First-principles data

## pristine Mo(110) compared to a-SiO2 with a surface OH density of 4.1 per nm², initial uptake of tricarbonyl(trimethylenemethane)ruthenium after the inhibitor ethanol (100 Pa; a full layer wherever it stays), partial pressure of the precursor: 10 Pa
transition-state theory on rev-vdW-DF2//r²SCAN+rVV10 (no better than guessing on published processes) results
remark: this method missed its lab check on sticking probabilities; first steps on ideal surfaces, not a film's selectivity; one patch of a glass that a learned potential made; the limits are for a further step that takes 1 s or no time; the reference surface relaxed to a lower form; the slab has a lower form; this approach missed its lab check on selectivity; uptake on Mo(110) is rough
lower bound on the base-10 logarithm of the uptake rate on Mo(110) relative to SiO2 at 250 °C: -1.3
lower bound on the base-10 logarithm of the uptake rate on Mo(110) relative to SiO2 at 350 °C: -1.3
orders of magnitude by which uptake on Mo(110) is faster than on SiO2 at 250 °C, upper limit: 1.1
orders of magnitude by which uptake on Mo(110) is faster than on SiO2 at 350 °C, upper limit: 2.8